Simulation summary

InAl3PAs3 (Pmm2), -0.8% uniaxial strain parallel to [001] by DFT (PBEsol) => volume 23.4 Å³ per atom